| Compound | Space group | Theory | Remark | Bulk modulus K [GPa] |
|---|---|---|---|---|
| Zr3Se2 | I4/mmm | GFN1-xTB (tight binding) | doubtful: it relaxed to a cell whose proportions differ from the given one's by over 8% | 42 |